First-principles data

Crystal  System  Functional  Remark  Highest harmonic wavenumber of the defect's atoms, with the host held [cm-1]  Bader charge of that F [e]
F on O's site in amorphous In-Ga oxide (In:Ga = 1:1)  charge +1, as a fluoride ion, with F bonded to Ga at 1.85 Å, In at 2.21 Å, In at 2.38 Å  r2SCAN  a learned potential made the glass  526  -0.79